Computed values

Within rev-vdW-DF2//r²SCAN+rVV10, silicon (100) surface, initially bare with p(2×2) buckled dimers, with 0.8 × 10¹⁴ S atoms/cm² adsorbed (1.18 nm² cell) (remark: r2SCAN+rVV10 missed its lab check on level shifts) is found to have a shift of the vacuum level from the unmodified surface (against the potential deep in the slab) of 0.07 eV.
(0001)-oriented α-quartz SiO2 with 2 Cl in place of each of 3.5 O atoms per nm² of its originally bare, siloxane-bridged surface (1.44 nm² cell) was studied in RPBE//r²SCAN+rVV10 (remark: a rebuilt layer, which a real surface needn't reach), where its shift of the vacuum level from the unmodified surface (against the potential deep in the slab) equals 0.02 eV.
4H-SiC(000-1) with each top C singly capped by H, 1.0 H per nm² of which are replaced by Br (0.98 nm² cell) was studied in rev-vdW-DF2//r²SCAN+rVV10 (remark: on the hexagonally stacked one of this polytype's two terraces; r2SCAN+rVV10 missed its lab check on level shifts), where its shift of the vacuum level from the unmodified surface (against the potential deep in the slab) equals 0.43 eV.